crystal & symmetry & theory & shear modulus [GPa] & modulus of elasticity [GPa] \\
\hline
CrIr3 & P6_3/mmc, No. 194 & DFT (PBE) & 177.4 & 448 \\
YbO & Fm-3m & r2SCAN meta-GGA & 95.5 & 231 \\
HoTa3WC5 & P6_3mc, No. 186 & DFT (PBE) & 179.4 & 444 \\
Ti2ZnN & P63/mmc & DFT (PBE) & 93 & 228 \\